Simulation summary

- reaction Al(CH3)2(Cp)* → Al(CH3)(Cp)* + CH3* on Al/Ru-terminated RuAl(110): RPBE//rev-vdW-DF2 (remark: no saddle was found on the path; the top lies below the separated reactants or products) peak energy of the proposed reaction pathway with respect to the gaseous reactant -1.08 eV